Computed values

[revM11] C2H6Cl5SeTa in #36, pressure: 1 GPa: calculated smallest direct gap = 8.562 eV
[HSE06] ScAgSe2 in #166: calculated smallest direct gap = 2.568 eV